Simulation summary

| Crystal | System | Functional | Remark | Result |
|---|---|---|---|---|
| MoO2I(ads) → MoOI(ads) + O(ads) on hexagonal MoSi2(10-11) (Si termination) | - | optB88-vdW//rev-vdW-DF2 | the same calculation in rev-vdW-DF2 missed its lab check; no saddle, as the path falls straight to the products | E_max(proposed path) − E(adsorbed reactant) 0.83 eV |
| bare W(110) | reaction Hf(MeCp)2Me(OMe) → C14H19HfO* + H* (by C-H scission; Hf(MeCp)2Me(OMe) = methoxo(methyl)bis(methylcyclopentadienyl)hafnium) at a full inhibitor layer of butanal (bound by butanal → C4H7O* + ½ H2; 4.0 per nm²), 1.48 nm² cell, gas at 10 Pa | transition-state theory on r²SCAN+rVV10 | not checked against measurements; a product has no bond to the surface, and might desorb; assumes that the H is carried off; with estimated vibrations | log10 of the site-normalized net reaction rate in s⁻¹ at 150 °C, with competing channels neglected -16.3; log10 of the site-normalized net reaction rate in s⁻¹ at 250 °C, with competing channels neglected -14.0; log10 of the site-normalized net reaction rate in s⁻¹ at 350 °C, with competing channels neglected -12.4 |
| gas-phase reaction TiCpH(NMe2)2 → TiCp(NMe2) + HNMe2 | - | transition-state theory on CCSD(T)//PBE0-D3(BJ) | not checked against measurements; the saddle lies below the separated products; the products need a change of spin | log10 of the high-pressure-limit rate constant in s⁻¹ at 200 °C -5.1; log10 of the high-pressure-limit rate constant in s⁻¹ at 300 °C -1.9; log10 of the high-pressure-limit rate constant in s⁻¹ at 400 °C 0.4 |
| cleavage of the Si–O bond by aqueous F⁻ in the SiF3-OSiH3 cluster model of SiO2 | with 3 extra explicit water molecules and 1 M etchant, via an associative route | DLPNO-CCSD(T)/CBS//B3LYP-D4 plus ωB97M-V/SMD solvation | this method missed its lab check | Gibbs free energy change at 25 °C on going from the separated reactants to transition state 4 (breaking of the Si-O bond) 4.6 kJ/mol; free energy of the product complex with respect to the isolated reactants at 25 °C -18.7 kJ/mol |
| α-cristobalite SiO2(101) surface with 4.9 single silanols/nm² | etch step (*O)3GeF + HF(g) + H2O(g) → (*O)2GeF2 + *OH + H2O(g) (HF breaking the Ge-O back bond, with H2O as the proton's relay; Ge in place of the reacting Si atom), cell area 1.63 nm² | r²SCAN+rVV10 | - | vacuum-referenced highest occupied eigenvalue of the slab prior to the step -8.29 eV; slab LUMO energy vs. vacuum before the reaction step -2.00 eV |
| the gas-phase reaction Ge(tBu)4 → GeH(tBu)3 + Me2C=CH2 | - | transition-state theory on r²SCAN-D4//PBE0-D3(BJ) | not checked against measurements | log10 of the high-pressure-limit rate constant in s⁻¹ at 200 °C -25.2; log10 of the high-pressure-limit rate constant in s⁻¹ at 300 °C -18.2; log10 of the high-pressure-limit rate constant in s⁻¹ at 400 °C -13.3 |
| N at the coincidence interface of Rh(111) with Ta-terminated WC-type TaN(0001) | one solute atom per 1.00 nm², matched at 16:13 surface cells, rotated by 13.9°, TaN strained by 1.5% and 1.5% | RPBE | the same calculation in r2SCAN missed its lab check; an idealized interface, with no sites tried inside the TaN; the conductor would break within itself first | Rice-Wang ΔW_sep per solute, solute retained on the cleaved TaN surface (< 0 embrittling) -2.40 eV |
| zinc interstitial in hydrogenated SiCN glass, 39 at.% hydrogen | in charge state 0, mean value across supercells | HSE06 on r²SCAN geometries | not checked against measurements; the glass is a bond-switching model | migration barrier over 10 Å from the lowest-energy site 2.21 eV |